Computed values

tetragonal scheelite VBiO4, arsenic dopant on a bismuth site, site fraction 1/4 by HSE06 => ΔE_sub 0.98 eV
ordered Hf0.5Ti0.5Ni [R-3m, no. 166], (11-20) face, 8.3 Å thick film by PBEsol => WF 3.96 eV
SnIn3Ag2Zr2 [Fmmm, no. 69] by PET-OMat-S (machine-learned potential) => formation enthalpy -0.28 eV atom⁻¹
Ag2Sr2SeTeF2 [P4mm, no. 99], yttrium dopant on a strontium site (site 1 of 2), site fraction 1/8 by PET-OMAD-S (machine-learned potential) => ΔE_sub 0.52 eV
ordered ZnSe0.6Te0.4 [R3m, no. 160] by PET-OMat-S+D3(BJ) (machine-learned potential) => formation enthalpy -0.53 eV atom⁻¹
Zr8N7 [C2/m], P substituting for N (site 4 of 4), 1 in 14 by BEEF-vdW => DOS within ~0.4 eV of E_F 0.361 states/eV per atom
Ga10Rh3IrBa2 [Cm, no. 8] by MACE-MPA-0 (machine-learned potential) => arithmetic mean of the Voigt and Reuss shear moduli 26.23 GPa, VRH-averaged elastic modulus E 66.98 GPa, Γ-point frequency of the computational cell's topmost phonon branch 304.9 cm^-1, excess enthalpy over a mechanical mixture of Immm BaIr2Ga5 and Immm BaRh2Ga5 1.466 meV per atom, ν (Hill average) 0.277, longitudinal sound velocity v_l (polycrystalline) 3.364 km/s
K2AuBr5 [C2/m] by r2SCAN+rVV10 (remark: doubtful) => hole effective mass (harmonic mean over directions) 0.437 m0
CuNiBa6 [P-31c, no. 163], cobalt dopant on a nickel site, site fraction 1/4 by r2SCAN => ΔE_sub 1.17 eV
InZnMoF6 [P312, no. 149] by OFR2 => maximum atom-resolved spin moment 2.543 μB
Hf2Zr2S5Se3 [P3m1], neutral S interstitial, 36-atom cell, from the pure elements by HSE06+D3(BJ) (remark: doubtful: it includes the strain energy of another functional's geometry) => E_f 0.70 eV
Ca2MnBiO6 [C2/m] by r2SCAN => mean interatomic distance between calcium and its 5 nearest neighbouring atoms 2.402 angstrom
ordered Mg0.2Cd0.2Zn0.6Te [Imm2, no. 44], (100) face, 6.6 Å thick film by HSE06 => calculated E_g^dir 2.489 eV
Bi3LiO4At2 [Amm2, no. 38] by PBEsol => formation enthalpy -1.25 eV atom⁻¹
anticotunnite Mg2Si, calcium dopant on a magnesium site (13-fold site), site fraction 1/32 by LDA (remark: doubtful: it includes the strain energy of another functional's geometry) => ΔE_sub -1.24 eV
ordered Ta0.5Nb0.5Mo [P4/mmm, no. 123], tungsten dopant on a molybdenum site, 6.25% W-doped by PBEsol => DOS within ~0.4 eV of E_F 0.666 states/eV per atom